| Compound | Case | Method | Remark | Result |
|---|---|---|---|---|
| bare Al(111) surface | ordered monolayer of the thiol C12H10S (R-SH → RS* + ½ H2, R = biphenyl-4-yl) | rev-vdW-DF2 | not checked against measurements; a thicker slab binds a little more weakly; a small difference, which magnifies errors | reaction energy per added molecule (on going from 3.63 to 4.15 per nm², negative if favourable) -1.2 eV; reaction energy per added molecule (on going from 4.15 to 4.84 per nm², negative if favourable) -0.9 eV |
| bare Rh(111) | ordered monolayer of the carboxylic acid C13H10O2 (R-COOH → RCOO* + ½ H2, R = biphenyl-4-yl) | r2SCAN+rVV10 on rev-vdW-DF2 geometries | not checked against measurements; a small difference, which magnifies errors | reaction energy per added molecule (on going from 3.22 to 4.02 per nm², negative if favourable) -2.3 eV; reaction energy per added molecule (on going from 4.02 to 4.60 per nm², negative if favourable) -1.8 eV |
| unpassivated (110) face of rutile-structured GeO2 | ordered monolayer of the carboxylic acid C9H18O2 (R-COOH → RCOO* + H*, R = octyl, H* on a surface anion) | optB88-vdW on rev-vdW-DF2 geometries | not checked against measurements; sensitive to the slab's thickness; a small difference, which magnifies errors; at one density or more, protons moved, so the layer isn't quite the equation's product | reaction energy per added molecule (on going from 3.74 to 4.20 per nm², negative if favourable) -1.3 eV |
| bare CoSi2(111), ending in a Si-Co-Si trilayer | ordered monolayer of the amine C4H11N (R-NH2 → RNH2*, R = butyl) | rev-vdW-DF2 | not checked against measurements; a small difference, which magnifies errors; at one density or more, not every molecule is bonded to the surface | reaction energy per added molecule (on going from 3.28 to 4.10 per nm², negative if favourable) -0.6 eV; reaction energy per added molecule (on going from 4.10 to 5.47 per nm², negative if favourable) -0.2 eV |